According to scalar-relativistic LDA, a neutral Fe atom interacting with a neutral Mo atom in vacuum (lowest-energy electronic solution found, vs. two non-interacting atoms) (remark: not checked against measurements) has an interaction energy (0.6 Å apart) of 971.0 eV, an interaction energy (0.7 Å apart) of 522.6 eV, an interaction energy (0.8 Å apart) of 286.5 eV, an interaction energy (0.9 Å apart) of 162.1 eV, an interaction energy (1 Å apart) of 92.89 eV and an interaction energy (1.1 Å apart) of 52.37 eV.

At the scalar-relativistic ωB97M-V level, a neutral Kr atom interacting with a neutral Sn atom in vacuum (lowest-energy electronic solution found, vs. two non-interacting atoms) (remark: not checked against measurements) shows an interaction energy (1.3 Å apart) of 68.08 eV, an interaction energy (1.4 Å apart) of 47.34 eV, an interaction energy (1.5 Å apart) of 32.99 eV, an interaction energy (1.6 Å apart) of 22.99 eV, an interaction energy (1.8 Å apart) of 11.15 eV and an interaction energy (2 Å apart) of 5.384 eV.

At the scalar-relativistic Hartree-Fock level, a neutral Kr atom interacting with a neutral Lu atom in vacuum (lowest-energy electronic solution found, vs. two non-interacting atoms) (remark: not checked against measurements) shows an interaction energy (0.8 Å apart) of 533.6 eV, an interaction energy (0.9 Å apart) of 336.3 eV, an interaction energy (1 Å apart) of 218.1 eV, an interaction energy (1.1 Å apart) of 145.5 eV, an interaction energy (1.2 Å apart) of 99.19 eV and an interaction energy (1.3 Å apart) of 69.37 eV.

According to scalar-relativistic MP2, a neutral Cr atom interacting with a neutral Pt atom in vacuum (lowest-energy electronic solution found, vs. two non-interacting atoms) (remark: not checked against measurements; lacks spin-orbit coupling, which matters here; far from CCSD(T), as second order isn't enough) has an interaction energy (1.4 Å apart) of 15.97 eV and an interaction energy (1.5 Å apart) of 8.164 eV.